Q: What does HSE06+D3 give for a sheet of SnSe5 (C2/m, monoclinic) (1-layer-thick film)?
A: The calculated smallest direct gap is 1.637 eV.

Task: estimate the HSE06 result for a (0001)-oriented surface of Nb2O3 (niobium(III) oxide) (R-3, rhombohedral) (t_film = 9.6 Å).
Answer: calculated smallest direct gap 0.881 eV

Task: estimate the HSE06 result for Li2PtF6 (lithium hexafluoroplatinate(IV)) (P4_2/mnm, tetragonal).
Answer: calculated smallest direct gap 4.774 eV

Task: estimate the HISS+SOC result for the zinc-blende beryllium polonide(110) surface (t_film = 6.2 Å).
Answer: calculated smallest direct gap 2.484 eV

Q: What does HSE12 give for CdSnO2 (P2_1/m, monoclinic)?
A: The calculated smallest direct gap is 2.237 eV.

Task: estimate the HSE06+D3 result for a sheet of Na2PdCl6 (sodium hexachloropalladate(IV)) (R-3, rhombohedral) (2 ML).
Answer: calculated smallest direct gap 3.104 eV

Q: What does GW (G0W0@r2SCAN) give for the (001) surface of SrSeO4 (I41/a) (6.1 Å film)?
A: The calculated smallest direct gap is 7.827 eV.

Q: What does HSE06 give for CaSn2S3 (I4/mmm, tetragonal)?
A: The calculated smallest direct gap is 0.578 eV and the harmonic average of the effective mass of holes over crystal directions is 0.104 m₀.

Q: What does sX-LDA give for the BeCu2Br4(100) surface (I-42m, tetragonal) (t_film = 5.6 Å)?
A: The calculated smallest direct gap is 4.499 eV.

Q: What does HSE06 give for the Ga4NPAs2(100) surface (I-42m, tetragonal) (t_film = 5.3 Å)?
A: The calculated smallest direct gap is 0.901 eV.

Task: estimate the HSE06+D3(BJ) result for a sheet of W4SnS10 (Cm, monoclinic) (2 ML).
Answer: calculated smallest direct gap 0.254 eV

Task: estimate the HISS+SOC result for the (11-20) surface of InAsF6 (R-3) (3.8 Å film).
Answer: calculated smallest direct gap 5.808 eV

Task: estimate the HSE06+D3(BJ) result for a sheet of BiTe2 (C2/m, monoclinic) (1-layer-thick film).
Answer: calculated smallest direct gap 1.607 eV and harmonic average of the effective mass of holes over crystal directions 0.192 m₀

Q: What does HSE06 give for Lu2Ge2O7 (lutetium pyrogermanate) (C2/m, monoclinic)?
A: The calculated smallest direct gap is 5.741 eV.

Q: What does HSE06+D3(BJ) give for Ga4Se3S (C2/m)?
A: The calculated smallest direct gap is 2.033 eV and the harmonic average of the effective mass of holes over crystal directions is 0.367 m₀.

Q: What does PBEsol give for the (001) surface of Li2GeF6 (P42/mnm) (8.8 Å film)?
A: The calculated smallest direct gap is 6.172 eV.

Q: What does HSE06 give for the ordered AlAs0.2Sb0.8(100) surface (Imm2, orthorhombic) (t_film = 4.3 Å)?
A: The calculated smallest direct gap is 2.172 eV.

Q: What does r²SCAN give for a (100)-oriented surface of InTaO4 (indium tantalate) (Cmmm, orthorhombic) (t_film = 16.9 Å)?
A: The calculated smallest direct gap is 0.922 eV.

Q: What does HISS+SOC give for a (11-20)-oriented surface of BaNiF6 (barium hexafluoronickelate(IV)) (R-3m, rhombohedral) (t_film = 11.0 Å)?
A: The calculated smallest direct gap is 4.726 eV.

Task: estimate the N12 result for diamond cubic silicon.
Answer: calculated smallest direct gap 2.538 eV
Measurements on it find a smallest direct gap of 3.43 eV (0 K, at zone centre).

Q: What does r²SCAN give for a (110)-oriented surface of LiGaO2 (lithium gallate) (I-42d, tetragonal) (t_film = 9.5 Å)?
A: The calculated smallest direct gap is 3.269 eV.
Measurements on bulk LiGaO2 (Pna21) find a band gap of 5.2 eV.

Task: estimate the HSE12s result for the RbCl3(100) surface (P-1, triclinic) (t_film = 5.5 Å).
Answer: calculated smallest direct gap 4.082 eV

Task: estimate the r²SCAN result for the Ga3BNAs3(010) surface (Cm, monoclinic) (t_film = 3.7 Å).
Answer: calculated smallest direct gap 2.220 eV

Task: estimate the rVV10 result for the (010) surface of LiMgCl2Br (P21/m) (11.3 Å film).
Answer: calculated smallest direct gap 4.469 eV